Relaxed structures from a DFT study of Li on Al's site in InAl3P4 (P-43m)

They can include metastable forms and reference structures, such as a clean host or a free molecule. Learned potentials proposed many of the starting structures, and made any amorphous part.

A periodic cell (Al17In6LiP24, charge -2), relaxed in r2SCAN:
48
Lattice="-5.5794 -5.5794 5.5794 -5.5794 5.5794 5.5794 -5.5794 0 -11.1589" pbc="T T T"
P -7.042 -1.443 -9.692
Al -8.38 -0.001 -8.309
P -9.716 -1.483 -7.007
P -7.078 1.441 -7.039
Al -8.369 -2.847 -5.552
In -5.625 0.022 -5.621
Al -8.372 2.732 -5.603
In -11.112 -5.557 -5.541
In -11.195 -0.04 -5.533
P -9.667 -4.136 -4.117
P -7.024 -1.456 -4.122
P -9.713 1.448 -4.109
Li -11.165 -2.783 -2.794
Al -5.588 -2.787 -2.792
Al -8.371 -0.012 -2.755
Al -2.791 0.012 -2.789
Al -11.163 2.781 -2.789
P -7.031 -4.132 -1.457
P -9.647 -1.451 -1.455
P -4.126 -1.453 -1.454
P -12.609 1.446 -1.466
P -7.018 1.478 -1.462
P -9.698 4.133 -1.469
Al -8.37 -2.749 -0.017
In -11.119 -0.041 -0.05
In -5.589 0.004 0.005
Al -8.377 2.802 -0.011
P -9.694 -4.13 1.436
P -12.603 -1.478 1.425
P -7.031 -1.452 1.48
P -4.133 1.446 1.459
P -9.711 1.466 1.451
P -7.034 4.129 1.454
Al -13.942 0.001 2.73
Al -11.151 -2.786 2.757
Al -5.593 -2.788 2.823
Al -8.371 0.022 2.791
Al -5.575 2.792 2.793
P -7.048 -4.13 4.147
P -9.71 -1.454 4.099
P -7.03 1.465 4.131
P -4.135 4.121 4.121
Al -8.373 -2.749 5.599
In -11.152 0.005 5.571
Al -8.365 2.801 5.593
P -7.091 -1.447 7.03
P -9.725 1.476 7.042
Al -8.369 -0.012 8.334

A periodic cell (Al17In6LiP24), relaxed in r2SCAN:
48
Lattice="-5.5794 -5.5794 5.5794 -5.5794 5.5794 5.5794 -5.5794 0 -11.1589" pbc="T T T"
P -7.059 -1.414 -9.668
P -9.718 -1.461 -6.998
P -7.177 1.47 -6.968
Al -8.304 -2.776 -5.595
In -5.571 0.074 -5.634
In -11.18 -5.489 -5.501
In -11.197 -0.061 -5.515
Al -8.449 2.806 -5.543
P -9.577 -4.091 -4.146
P -6.991 -1.421 -4.144
P -9.753 1.438 -4.087
Li -11.191 -2.769 -2.791
Al -8.342 0.006 -2.795
Al -2.8 0.007 -2.779
Al -11.171 2.822 -2.779
P -12.589 1.437 -1.475
P -7.034 1.476 -1.464
P -9.694 4.157 -1.472
P -6.994 -4.118 -1.44
P -9.572 -1.471 -1.433
P -4.125 -1.455 -1.448
In -11.14 -0.069 -0.059
Al -8.313 -2.789 0.028
In -5.604 0 -0.004
Al -8.375 2.808 -0.012
P -12.619 -1.457 1.438
P -9.696 1.441 1.436
P -9.69 -4.111 1.453
P -7.022 -1.447 1.491
P -4.176 1.462 1.464
P -7.05 4.128 1.469
Al -11.165 -2.786 2.767
Al -5.596 -2.784 2.833
Al -13.904 0.029 2.791
Al -8.378 -0.004 2.8
Al -2.846 0.028 2.816
Al -11.146 2.794 2.777
Al -5.612 2.796 2.824
P -7.071 -4.109 4.149
P -9.736 -1.45 4.104
P -7.063 1.447 4.162
P -4.181 4.162 4.164
Al -8.443 -2.78 5.573
In -11.147 -0.003 5.603
Al -8.38 2.809 5.614
P -7.186 -1.453 7.017
P -9.728 1.482 7.063
Al -8.415 0.01 8.38

A periodic cell (Al17In6LiP24, atomic moments summing to 1 μB), relaxed in r2SCAN with forces of up to 0.12 eV/Å left:
48
Lattice="-5.5794 -5.5794 5.5794 -5.5794 5.5794 5.5794 -5.5794 0 -11.1589" pbc="T T T"
P -7.053 -1.436 -9.679
P -9.727 -1.486 -6.994
P -7.181 1.46 -7.038
In -5.568 0.074 -5.668
Al -8.308 -2.799 -5.591
Al -8.435 2.784 -5.566
In -11.168 -5.503 -5.493
In -11.193 -0.072 -5.505
P -6.985 -1.422 -4.165
P -9.567 -4.11 -4.111
P -9.735 1.436 -4.104
Li -11.163 -2.805 -2.795
Al -8.316 0.021 -2.815
Al -2.79 -0.008 -2.789
Al -11.159 2.803 -2.79
P -6.991 -4.136 -1.461
P -9.555 -1.457 -1.472
P -4.119 -1.467 -1.46
P -12.588 1.441 -1.478
P -7.014 1.483 -1.475
P -9.684 4.143 -1.483
In -11.134 -0.069 -0.076
Al -8.31 -2.799 0
In -5.599 -0.009 -0.015
Al -8.372 2.795 -0.02
P -9.678 -4.125 1.431
P -12.594 -1.487 1.417
P -9.701 1.435 1.421
P -7.026 -1.451 1.477
P -4.168 1.444 1.462
P -7.04 4.112 1.462
Al -11.136 -2.795 2.755
Al -5.606 -2.793 2.824
Al -13.882 -0.015 2.769
Al -8.372 0.005 2.789
Al -2.859 -0.018 2.807
Al -11.145 2.788 2.762
Al -5.598 2.787 2.819
P -9.717 -1.452 4.101
P -7.062 -4.122 4.15
P -7.041 1.434 4.159
P -4.175 4.158 4.163
Al -8.431 -2.796 5.58
In -11.14 -0.009 5.597
Al -8.367 2.796 5.6
P -7.187 -1.46 7.056
P -9.727 1.487 7.055
Al -8.423 0.023 8.391

A periodic cell (Al17In6LiP24, charge +2), relaxed in r2SCAN with forces of up to 0.24 eV/Å left:
48
Lattice="-5.5794 -5.5794 5.5794 -5.5794 5.5794 5.5794 -5.5794 0 -11.1589" pbc="T T T"
P -7.08 1.558 -7.305
In -10.985 0.25 -5.751
In -5.632 0.017 -5.599
Al -8.308 2.883 -5.65
Al -8.45 -2.706 -5.514
P -9.998 -4.029 -4.201
P -7.09 -1.367 -4.136
P -9.673 1.544 -4.124
P -11.913 -2.87 -3.6
Al -2.891 0.027 -2.896
Al -5.627 -2.76 -2.829
Al -11.213 2.857 -2.819
Al -8.361 0.074 -2.74
Li -10.133 -3.669 -1.709
P -7.104 -4.075 -1.485
P -9.618 -1.374 -1.458
P -4.192 -1.406 -1.511
P -7.039 1.559 -1.478
P -9.752 4.168 -1.483
P -12.625 1.537 -1.382
In -5.652 0.035 -0.069
Al -8.308 -2.598 0.026
In -11.096 -0.011 -0.037
Al -8.414 2.804 -0.007
P -9.747 -4.018 1.356
P -12.618 -1.374 1.439
P -1.519 -1.444 1.42
P -7.098 4.159 1.411
P -7.021 -1.355 1.506
P -4.23 1.419 1.462
P -9.737 1.48 1.469
Al -2.884 -0.02 2.737
Al -5.655 2.824 2.719
Al -5.663 -2.761 2.773
Al -11.114 -2.714 2.824
Al -14.002 0.025 2.759
Al -8.416 0.021 2.823
P -7.062 -4.202 4.014
P -4.19 -1.48 4.134
P -7.108 1.518 4.134
P -9.571 -1.497 4.252
In -11.205 -0.031 5.505
Al -8.447 2.872 5.544
In -5.648 5.496 5.47
Al -8.229 -3.076 5.701
P -9.801 1.527 6.96
Al -8.692 0.395 8.632
P -9.681 -1.464 9.596

A periodic cell (Al17In6LiP24, charge +2, atomic moments summing to 0.9 μB), relaxed in r2SCAN with forces of up to 0.12 eV/Å left:
48
Lattice="-5.5794 -5.5794 5.5794 -5.5794 5.5794 5.5794 -5.5794 0 -11.1589" pbc="T T T"
P -6.996 1.494 -7.179
Al -8.391 2.817 -5.657
Al -8.456 -2.697 -5.57
In -5.643 -0.051 -5.529
P -9.769 1.47 -4.178
P -9.853 -4.101 -4.14
P -7.12 -1.41 -4.105
P -11.561 -2.89 -3.272
Al -2.847 0.054 -2.871
Al -5.621 -2.753 -2.819
Al -8.426 0.075 -2.785
Al -11.192 2.853 -2.847
P -7.102 -4.071 -1.483
Li -9.951 -3.863 -1.545
P -9.711 -1.418 -1.491
P -4.173 -1.382 -1.518
P -7.068 1.53 -1.493
P -9.743 4.176 -1.49
P -12.635 1.548 -1.427
In -11.169 -0.001 -0.051
In -0.076 -0.029 -0.063
In -5.589 0.094 -0.064
Al -8.301 -2.604 0.031
Al -8.411 2.828 -0.029
P -9.73 -4.037 1.365
P -12.656 -1.43 1.386
P -1.526 -1.434 1.419
P -9.768 1.5 1.409
P -4.121 1.533 1.433
P -7.085 4.153 1.43
P -7.011 -1.31 1.472
Al -13.94 -0.018 2.745
Al -2.85 0.023 2.749
Al -5.625 2.824 2.747
Al -11.185 -2.744 2.75
Al -5.608 -2.702 2.76
Al -8.416 0.1 2.764
P -7.03 -4.109 4.042
P -9.719 -1.392 4.09
P -4.207 -1.394 4.148
P -7.079 1.506 4.115
Al -8.428 -2.857 5.435
In -11.236 0.007 5.539
Al -8.419 2.867 5.502
In -5.782 -0.052 5.664
P -9.792 1.547 6.936
Al -8.62 0.343 8.523
P -9.696 -1.422 9.613

A periodic cell (Al17In6LiP24, charge +4), relaxed in r2SCAN with forces of up to 0.10 eV/Å left:
48
Lattice="-5.5794 -5.5794 5.5794 -5.5794 5.5794 5.5794 -5.5794 0 -11.1589" pbc="T T T"
P -6.916 1.558 -7.137
Al -8.366 2.868 -5.662
Al -8.426 -2.706 -5.569
In -5.68 -0.081 -5.485
P -9.725 1.517 -4.152
P -9.794 -4.05 -4.068
P -7.128 -1.449 -4.086
P -11.193 -2.665 -2.907
Al -2.845 0.021 -2.857
Al -5.662 2.793 -2.852
Al -5.617 -2.776 -2.804
Al -8.434 0.033 -2.819
Al -11.202 2.882 -2.836
P -7.099 -4.092 -1.476
P -9.795 -1.509 -1.524
P -4.178 -1.4 -1.501
P -7.113 1.484 -1.493
P -9.754 4.199 -1.491
Li -9.812 -4.15 -1.418
P -12.643 1.541 -1.449
In -11.218 0.014 -0.051
In -5.614 0.067 -0.059
In -0.089 0.055 0.002
Al -8.439 2.82 -0.05
Al -8.313 -2.708 0.058
P -9.748 -4.08 1.397
P -12.644 -1.439 1.379
P -1.504 -1.426 1.405
P -7.061 -1.328 1.441
P -9.781 1.485 1.385
P -7.121 4.144 1.407
P -4.149 1.545 1.451
Al -5.636 -2.682 2.726
Al -13.904 -0.041 2.728
Al -8.455 0.065 2.724
Al -2.755 0.08 2.694
Al -5.675 2.868 2.733
P -7.04 -4.087 4.044
P -9.813 -1.381 4.034
P -4.12 -1.399 4.071
P -7.15 1.511 4.085
Al -8.713 -3.016 5.219
In -5.43 0.27 5.322
Al -8.437 2.875 5.537
In -11.258 0 5.564
P -9.809 1.537 6.946
Al -8.734 0.387 8.619
P -9.758 -1.405 9.665

A periodic cell (Al17In6LiP24, charge -1, atomic moments summing to 0.5 μB), relaxed in r2SCAN with forces of up to 0.15 eV/Å left:
48
Lattice="-5.5794 -5.5794 5.5794 -5.5794 5.5794 5.5794 -5.5794 0 -11.1589" pbc="T T T"
P -7.053 -1.44 -9.678
Al -8.392 0.013 -8.313
P -9.723 -1.476 -7.012
P -7.093 1.446 -7.02
Al -8.323 -2.794 -5.591
In -5.607 0.034 -5.631
Al -8.396 2.732 -5.591
In -11.168 -5.53 -5.52
P -9.578 -4.134 -4.136
P -6.988 -1.459 -4.137
P -9.734 1.437 -4.113
Li -11.217 -2.792 -2.803
Al -8.339 -0.006 -2.815
Al -2.788 -0.001 -2.79
Al -11.162 2.786 -2.792
P -6.996 -4.143 -1.453
P -9.572 -1.478 -1.464
P -4.12 -1.465 -1.461
P -12.606 1.432 -1.48
P -7.022 1.462 -1.473
P -9.696 4.131 -1.471
P -15.3 -1.433 -1.431
In -11.148 -0.08 -0.081
Al -8.324 -2.803 0.007
In -5.581 0.001 -0.001
Al -8.369 2.792 -0.021
P -9.691 -4.137 1.438
P -12.613 -1.487 1.419
P -9.703 1.425 1.414
P -7.035 4.123 1.45
P -7.025 -1.454 1.473
P -4.14 1.456 1.462
Al -11.151 -2.796 2.754
Al -5.592 -2.794 2.82
Al -13.901 -0.016 2.779
Al -8.37 0.005 2.788
Al -11.144 2.771 2.772
Al -5.585 2.8 2.804
P -7.06 -4.122 4.144
P -9.717 -1.464 4.09
P -7.04 1.463 4.124
Al -8.392 -2.751 5.591
In -11.133 -0.013 5.582
In -5.633 -0.043 5.613
Al -8.367 2.794 5.592
P -7.107 -1.452 7.018
P -9.725 1.476 7.046
Al -8.381 -0.013 8.329

A periodic cell (Al17In6LiP24, charge +1, atomic moments summing to 0.5 μB), relaxed in r2SCAN with forces of up to 0.14 eV/Å left:
48
Lattice="-5.5794 -5.5794 5.5794 -5.5794 5.5794 5.5794 -5.5794 0 -11.1589" pbc="T T T"
P -7.072 -1.417 -9.605
P -9.76 -1.508 -6.96
P -7.27 1.402 -6.924
In -5.495 0.103 -5.701
Al -8.286 -2.716 -5.518
Al -8.501 2.793 -5.511
In -11.244 -5.407 -5.375
P -6.854 -1.404 -4.208
P -9.778 1.411 -4.063
P -9.534 -3.722 -3.702
Al -8.271 -0.036 -2.92
Al -5.581 2.77 -2.852
Li -11.586 -2.753 -2.783
Al -2.771 -0.002 -2.797
Al -11.173 2.802 -2.739
P -9.481 -1.855 -1.867
P -4.088 -1.474 -1.487
P -7.024 1.419 -1.515
P -9.638 4.152 -1.507
P -12.623 1.439 -1.422
P -15.375 -1.339 -1.311
In -11.136 -0.211 -0.205
Al -8.232 -2.882 -0.061
Al -8.333 2.775 -0.054
In -5.571 -0.014 -0.034
P -9.67 1.338 1.299
P -9.643 -4.098 1.412
P -12.625 -1.468 1.404
P -7.035 -1.453 1.415
P -7.033 4.116 1.449
P -4.202 1.461 1.496
Al -11.065 2.74 2.703
Al -5.638 -2.777 2.812
Al -13.816 0.049 2.84
Al -8.369 -0.021 2.754
Al -2.919 -0.017 2.854
Al -5.629 2.826 2.865
P -9.729 -1.479 4.059
P -12.418 1.407 4.135
P -7.077 -4.086 4.175
P -7.075 1.435 4.151
Al -8.494 -2.794 5.575
In -11.06 -0.054 5.627
In -5.642 -0.051 5.643
Al -8.363 2.813 5.605
P -7.332 -1.337 6.981
P -9.737 1.521 7.071
Al -8.486 0.076 8.44

A periodic cell (Al17In6LiP24, charge +1, atomic moments summing to 1.5 μB), relaxed in r2SCAN:
48
Lattice="-5.5794 -5.5794 5.5794 -5.5794 5.5794 5.5794 -5.5794 0 -11.1589" pbc="T T T"
P -7.2 1.356 -6.915
Al -8.323 -2.764 -5.596
In -5.505 0.021 -5.602
In -11.176 -0.019 -5.548
Al -8.431 2.823 -5.535
P -9.582 -4.168 -4.175
P -7.006 -1.429 -4.144
P -9.735 1.45 -4.103
Li -11.203 -2.821 -2.775
Al -8.325 0.034 -2.815
Al -2.79 0.004 -2.783
Al -11.168 2.808 -2.782
P -7.003 -4.115 -1.462
P -4.118 -1.447 -1.451
P -12.599 1.453 -1.459
P -7.011 1.479 -1.462
P -9.677 4.129 -1.474
P -9.576 -1.419 -1.442
Al -8.319 -2.792 0.004
In -11.14 -0.029 -0.041
In -5.594 -0.006 -0.004
In -0.053 0.037 0.043
Al -8.36 2.792 -0.008
P -9.672 -4.11 1.447
P -12.588 -1.46 1.436
P -9.693 1.452 1.439
P -7.027 -1.438 1.477
P -1.483 -1.441 1.479
P -4.169 1.464 1.473
P -7.047 4.133 1.46
Al -11.14 -2.789 2.769
Al -5.612 -2.792 2.818
Al -13.893 -0.01 2.797
Al -8.374 0.006 2.792
Al -2.865 -0.021 2.783
Al -11.132 2.795 2.78
Al -5.615 2.804 2.811
P -9.72 -1.44 4.108
P -7.06 1.459 4.146
P -7.068 -4.112 4.151
P -4.158 -1.472 4.155
P -4.162 4.15 4.16
Al -8.431 -2.796 5.581
In -11.154 -0.006 5.587
Al -8.386 2.794 5.602
P -7.181 -1.382 6.998
P -9.74 1.48 7.049
Al -8.427 0.038 8.409

A periodic cell (Al17In6LiP24, charge +3, atomic moments summing to 0.4 μB), relaxed in r2SCAN:
48
Lattice="-5.5794 -5.5794 5.5794 -5.5794 5.5794 5.5794 -5.5794 0 -11.1589" pbc="T T T"
P -6.924 1.543 -7.123
Al -8.42 2.825 -5.669
Al -8.453 -2.695 -5.61
In -5.687 -0.092 -5.489
P -9.796 1.463 -4.203
P -9.781 -4.059 -4.079
P -7.143 -1.456 -4.093
P -11.177 -2.683 -2.896
Al -2.83 0.038 -2.863
Al -5.652 2.801 -2.858
Al -11.188 2.869 -2.861
Al -5.612 -2.765 -2.816
Al -8.453 0.062 -2.846
P -7.089 -4.088 -1.483
P -9.779 -1.5 -1.523
P -4.173 -1.381 -1.518
P -12.642 1.548 -1.469
P -7.111 1.492 -1.503
P -9.749 4.199 -1.5
Li -9.794 -4.145 -1.382
In -11.234 0.014 -0.061
In -5.589 0.097 -0.064
Al -8.426 2.835 -0.05
In -0.089 0.051 -0.012
Al -8.29 -2.689 0.059
P -9.741 -4.076 1.382
P -12.665 -1.459 1.359
P -1.521 -1.415 1.412
P -7.039 -1.308 1.443
P -9.782 1.489 1.369
P -4.114 1.576 1.425
P -7.094 4.139 1.42
Al -5.602 -2.67 2.746
Al -13.898 -0.041 2.717
Al -8.437 0.101 2.734
Al -2.799 0.081 2.723
Al -5.638 2.844 2.758
P -7.034 -4.07 4.041
P -9.805 -1.368 4.02
P -4.183 -1.345 4.122
P -7.107 1.507 4.091
Al -8.582 -2.869 5.289
Al -8.42 2.874 5.499
In -11.243 0.008 5.563
In -5.808 -0.038 5.62
P -9.799 1.561 6.929
Al -8.627 0.327 8.488
P -9.735 -1.382 9.647

A periodic cell (Al17In6LiP24, charge +2), relaxed in r2SCAN with forces of up to 0.14 eV/Å left:
48
Lattice="-5.5794 -5.5794 5.5794 -5.5794 5.5794 5.5794 -5.5794 0 -11.1589" pbc="T T T"
P -6.924 1.523 -7.104
Al -8.476 2.788 -5.669
Al -8.484 -2.701 -5.647
In -5.687 -0.102 -5.482
P -9.902 1.383 -4.246
P -9.767 -4.082 -4.074
P -7.162 -1.47 -4.106
P -11.151 -2.721 -2.865
Al -8.487 0.065 -2.868
Al -11.201 2.85 -2.875
Al -5.618 -2.757 -2.82
Al -2.809 0.072 -2.836
P -7.089 -4.092 -1.485
P -9.768 -1.507 -1.5
P -4.172 -1.367 -1.53
P -12.673 1.52 -1.513
P -7.115 1.49 -1.517
P -9.75 4.189 -1.506
Li -9.772 -4.169 -1.363
In -11.259 0.018 -0.075
In -5.545 0.145 -0.06
Al -8.417 2.844 -0.049
Al -8.269 -2.673 0.066
P -12.677 -1.489 1.347
P -9.727 -4.076 1.379
P -1.531 -1.398 1.41
P -7.007 -1.286 1.438
P -9.794 1.497 1.355
P -4.062 1.64 1.4
P -7.084 4.155 1.432
Al -11.212 -2.774 2.727
Al -13.89 -0.055 2.709
Al -8.435 0.122 2.73
Al -2.838 0.087 2.737
Al -5.577 -2.672 2.762
Al -5.617 2.831 2.768
P -9.784 -1.365 4.015
P -7.044 -4.009 4.078
P -7.082 1.497 4.096
P -4.26 -1.298 4.18
Al -8.368 -2.583 5.448
In -5.662 -5.522 5.537
Al -8.414 2.874 5.476
In -11.222 0.014 5.553
In -6.153 -0.241 5.782
P -9.787 1.57 6.922
Al -8.479 0.19 8.271
P -9.711 -1.367 9.616

A periodic cell (Al17In6LiP24, charge +2, atomic moments summing to 0.9 μB), relaxed in r2SCAN with forces of up to 0.15 eV/Å left:
48
Lattice="-5.5794 -5.5794 5.5794 -5.5794 5.5794 5.5794 -5.5794 0 -11.1589" pbc="T T T"
P -6.995 1.609 -7.096
Al -8.446 -2.747 -5.608
Al -8.464 2.806 -5.623
In -5.66 -0.052 -5.529
P -9.819 1.444 -4.172
P -9.734 -4.071 -4.134
P -7.13 -1.432 -4.125
Al -2.813 0.02 -2.856
Al -5.654 2.785 -2.851
Al -5.622 -2.736 -2.801
Al -8.471 0.039 -2.837
Al -11.192 2.867 -2.842
P -11.555 -2.295 -2.719
Al -14.003 0.131 -2.696
Li -9.959 -4.011 -1.655
P -7.095 -4.089 -1.492
P -9.857 -1.431 -1.481
P -4.155 -1.396 -1.497
P -12.617 1.545 -1.463
P -7.118 1.476 -1.499
P -9.735 4.216 -1.52
In -5.597 0.075 -0.061
Al -8.426 2.849 -0.058
Al -8.344 -2.724 0.026
In -11.229 0.077 0.017
P -9.739 -4.092 1.4
P -12.65 -1.482 1.369
P -7.039 -1.366 1.424
P -1.502 -1.405 1.411
P -9.754 1.529 1.419
P -4.113 1.562 1.407
P -7.076 4.135 1.412
Al -5.556 -2.723 2.731
Al -13.909 -0.012 2.65
Al -8.411 0.078 2.729
Al -2.787 0.087 2.725
Al -5.622 2.833 2.759
P -7.007 -4.098 4.038
P -9.801 -1.375 4.018
P -4.157 -1.368 4.104
P -7.082 1.482 4.094
Al -8.578 -2.903 5.256
Al -8.398 2.844 5.522
In -5.598 -5.52 5.587
In -5.78 -0.089 5.626
In -11.221 0.035 5.566
P -9.702 1.476 6.974
P -9.738 -1.415 9.657

A periodic cell (Al35In12LiP48, charge -2), relaxed in r2SCAN:
96
Lattice="5.5794 11.1589 5.5794 5.5794 5.5794 -11.1589 -5.5794 11.1589 -5.5794" pbc="T T T"
Al 2.79 11.151 -13.943
Al 0 13.965 -13.947
Al 2.792 22.292 -13.906
P 4.116 12.612 -12.613
P 1.453 15.299 -12.616
In 0.01 11.164 -11.162
Al 2.777 13.951 -11.173
In -0.058 16.778 -11.208
Al 2.784 19.569 -11.18
In 5.568 22.325 -11.158
Al 2.796 8.407 -11.135
In 5.528 11.112 -11.118
Al -2.79 13.945 -11.149
P 4.079 9.694 -9.701
P 1.453 12.629 -9.706
P -1.454 15.28 -9.701
P 4.131 15.273 -9.711
P 1.458 18.188 -9.725
P 7.039 18.178 -9.689
P 4.137 20.858 -9.691
P 7.035 23.77 -9.696
Li 5.581 8.349 -8.37
Al 0.013 8.357 -8.372
Al -2.778 11.149 -8.367
Al 2.79 11.128 -8.417
Al -0.001 13.946 -8.39
Al 5.581 13.923 -8.373
Al 2.778 16.729 -8.392
Al 8.384 16.726 -8.352
Al 5.581 19.529 -8.368
Al 2.788 22.314 -8.374
Al 2.783 5.572 -8.317
P -1.437 12.616 -7.063
P 4.119 18.18 -7.052
P 4.053 7.027 -7.041
P 1.452 9.694 -7.032
P 7.085 9.7 -7.039
P 4.118 12.593 -7.047
P 1.456 15.273 -7.044
P 7.031 15.27 -7.033
P 9.697 18.186 -7.016
P 1.449 20.854 -7.036
P 7.023 20.854 -7.046
P 4.119 23.775 -7.04
In 0.006 5.58 -5.569
Al 2.785 8.31 -5.592
Al -2.788 8.364 -5.577
In -0.006 11.148 -5.592
In 5.628 11.114 -5.627
Al -2.786 13.892 -5.565
Al 2.793 13.925 -5.595
Al 8.381 13.951 -5.564
In -0.001 16.729 -5.581
In 5.583 16.738 -5.573
Al 2.798 19.52 -5.589
In -5.526 11.196 -5.535
P 1.448 7.022 -4.09
P -1.43 9.673 -4.126
P 4.125 9.691 -4.149
P -4.059 12.604 -4.124
P 1.461 12.604 -4.123
P 7.029 12.614 -4.121
P -1.447 15.277 -4.13
P 4.117 15.265 -4.13
P 9.704 15.298 -4.122
P 1.466 18.191 -4.128
P 7.039 18.179 -4.122
P 4.131 20.852 -4.133
Al -0.001 2.778 -2.763
Al 2.779 5.551 -2.779
Al -0.006 8.343 -2.78
Al 5.58 8.359 -2.814
Al 2.791 11.125 -2.805
Al -2.788 11.156 -2.841
Al -0.006 13.937 -2.793
Al 5.571 13.928 -2.789
Al 2.79 16.724 -2.791
Al 0.02 19.531 -2.784
P 4.125 7.029 -1.466
P 1.454 9.686 -1.452
P -1.461 12.609 -1.463
P 4.1 12.604 -1.465
P 1.452 15.276 -1.45
P -1.444 18.218 -1.465
P 4.119 18.187 -1.462
P 1.464 20.858 -1.46
P 1.454 4.109 -1.431
P 7.002 15.248 -1.444
Al 2.785 8.346 0.006
In -0.005 11.163 -0.012
In 5.576 11.162 -0.003
Al 2.783 13.938 0.01
P 1.462 7.011 1.458
P 4.131 9.691 1.452
P 7.034 12.606 1.464
P 4.127 15.27 1.459

A periodic cell (Al35In12LiP48, atomic moments summing to 1 μB), relaxed in r2SCAN with forces of up to 0.12 eV/Å left:
96
Lattice="5.5794 11.1589 5.5794 5.5794 5.5794 -11.1589 -5.5794 11.1589 -5.5794" pbc="T T T"
Al 2.786 11.156 -13.933
Al -0.006 13.967 -13.942
P 4.127 12.596 -12.587
P 1.455 15.299 -12.609
In -0.006 11.185 -11.162
Al 2.788 13.955 -11.16
In -0.018 16.799 -11.205
In 5.589 5.652 -11.101
In 5.566 11.113 -11.092
Al 2.834 19.54 -11.148
In 5.588 22.337 -11.148
P 4.026 9.687 -9.688
P 1.435 12.652 -9.705
P -1.472 15.309 -9.716
P 4.14 15.281 -9.713
P 1.465 18.198 -9.716
P 7.049 18.195 -9.687
P 4.151 20.874 -9.686
P 7.044 23.79 -9.682
Li 5.587 8.358 -8.366
Al -2.787 11.181 -8.365
Al 2.758 11.167 -8.402
Al 5.586 13.938 -8.374
Al -0.002 13.986 -8.386
Al 2.797 16.737 -8.388
Al 8.377 16.736 -8.353
Al 5.582 19.53 -8.368
Al 2.788 22.318 -8.376
P -1.442 12.639 -7.054
P 4.116 12.606 -7.056
P 3.99 7.01 -7.014
P 1.429 9.723 -7.041
P 7.161 9.709 -7.02
P 1.465 15.296 -7.045
P 7.028 15.282 -7.032
P 4.109 18.205 -7.05
P 9.694 18.21 -7.019
P 1.451 20.87 -7.04
P 7.005 20.871 -7.044
P 4.104 23.794 -7.041
Al -2.789 8.382 -5.561
Al 2.749 8.387 -5.578
In 5.588 11.113 -5.65
In -0.011 11.178 -5.576
Al 2.789 13.941 -5.595
Al -2.751 13.966 -5.578
Al 8.37 13.954 -5.579
In 5.558 16.743 -5.594
In 0.026 16.762 -5.583
Al 2.793 19.544 -5.583
Al 8.334 19.558 -5.578
P 1.44 7.033 -4.113
P -1.428 9.69 -4.114
P 4.13 9.702 -4.145
P -3.994 12.604 -4.129
P 1.468 12.616 -4.123
P 7.028 12.599 -4.145
P -1.416 15.304 -4.127
P 4.111 15.279 -4.139
P 9.7 15.301 -4.125
P 1.475 18.216 -4.115
P 7.002 18.199 -4.136
P 4.12 20.884 -4.128
Al -0.001 2.8 -2.771
Al 2.782 5.591 -2.785
Al 0.003 8.357 -2.765
Al 5.586 8.373 -2.805
Al 2.793 11.144 -2.799
Al -2.749 11.154 -2.78
Al 5.555 13.93 -2.812
Al 0.019 13.955 -2.786
Al -2.743 16.747 -2.773
Al 2.791 16.738 -2.788
Al 8.317 16.73 -2.8
Al 5.563 19.537 -2.791
Al 0.025 19.558 -2.776
P 4.133 7.041 -1.466
P 4.108 12.612 -1.463
P 6.992 15.263 -1.464
P 4.109 18.205 -1.454
P 1.455 4.132 -1.434
P 1.474 9.685 -1.448
P -1.422 12.617 -1.446
P 1.462 15.292 -1.443
P -1.425 18.231 -1.45
P 1.466 20.901 -1.426
Al 2.806 8.359 0.009
In 0.03 11.158 0.002
In 5.578 11.169 -0.004
Al 2.791 13.948 0.007
Al 8.352 13.962 -0.003
In 5.562 16.744 0.002
P 1.474 7.021 1.467
P 4.136 9.709 1.465
P 7.027 12.626 1.462
P 4.12 15.283 1.464
